Computed values

| compound | case | method | remark | result |
|---|---|---|---|---|
| Pca2_1 ZrO₂ (001) slab in vacuum (6 cation layers) | polar axis c, with 2 × (O added as a peroxide) on each face per 27 Å² cell, faces named by its polarization as cut | r2SCAN+rVV10 | not checked against measurements; the film left that phase as it relaxed, and what it became depends on the search; rough, as the bare film leaves this phase | energy change from the bare film (per O added as a peroxide, taking up O2, negative if favorable) 0.225 eV |
| Pca2_1 HfO₂ (010) slab in vacuum (6 cation layers) | polar axis c, with 1 NH3 taken up on each face per 26 Å² cell | PBEsol on r2SCAN+rVV10 geometries | not checked against measurements; the bare film is only metastable | energy change from the bare film (per NH3 taken up, negative if favorable) -1.591 eV |
| freestanding (110)-oriented tetragonal Hf₀.₅Zr₀.₅O₂ (P42/nmc) thin film with a thickness of 6 cation layers | indexed on a 3.6 × 3.6 × 5.2 Å cell, Hf and Zr in alternate planes, with 1 NH3 taken up on each face per 26 Å² cell | r2SCAN+rVV10 | not checked against measurements; the bare film is only metastable; it may have no barrier to the lower form; only metastable | energy change from the bare film (per NH3 taken up, negative if favorable) -1.364 eV |